Calculated properties

Compound  Functional  Reacting Cu-I bond length in reactant 1 [Å]  Mayer's bond order for the reacting copper-iodine bond in the first-listed reactant  net charge on the Cu atom in reactant 1 by Hirshfeld partitioning [e]  R_H–N (reacting bond in reactant 2) [Å]  Mayer bond order (MBO) of the reactive H–N bond in the second reactant
gas-phase reaction CuI + (CH3)3CNH2 → Cu((CH3)3CNH) + HI  ωB97X-D3(BJ)  2.37  1.04  0.36  1.02  0.99